Calculated properties

Calculations on a Si vacancy with added 3 H near the interface of SiO2 on Si(001) (model 3) (Si side of interface 1, d = 3.4 Å) with DFT (r2SCAN) (remark: one site in one model; a nearby site is lower; a lower state of another sort isn't counted; includes a wider rearrangement of the stack; not checked against measurements) yield a binding energy against dissociation into 3 free H atoms (positive = bound), with charge 0 conserved of 8.94 eV, a binding energy (positive if bound) relative to 3 free H atoms (Fermi level at the VBM of Si) of 8.94 eV and a binding energy (positive if bound) relative to 3 free H atoms (Fermi level at mid-gap of Si) of 8.94 eV.
With binary-encounter-Bethe (BEB) theory on Hartree-Fock orbitals with an ωB97M-V threshold, we obtain for gaseous InH2(OSiMe3) (name: dihydrido(trimethylsiloxo)indium) (remark: not checked against measurements) a peak electron-impact TICS of 18.1 Å² and an electron ionization (EI) cross-section peak energy of 75 eV.
With r2SCAN+rVV10, we obtain for the ligand transfer F* + In(CH3)3 → CH3* + InF(CH3)2, which hands CH3 to a top Hf atom (originally bonded to 5 F and 1 O) on amorphous HfO₂ surface with an F coverage of 6.7 nm⁻² (cell area 1.19 nm²) (remark: one patch of a glass that a learned potential made; the ligand ends on another atom; the surface is metastable, as it has a lower form) a C-Hf distance in the product between the atoms that were meant to bond of 3.51 Å.
Calculations on a-InGaZnO (In:Ga:Zn = 1:3:2) with one O atom replaced by F (at an O site with original bond lengths of 1.84 and 1.85 Å (Ga–O) and 1.99 Å (Zn–O), EF at the CBM, relative to ½F₂ and ½O₂) with hybrid DFT (HSE06) (remark: a learned potential made the glass; not checked against measurements; one site in one model) yield a formation energy of the defect in the +1 charge state of 0.06 eV.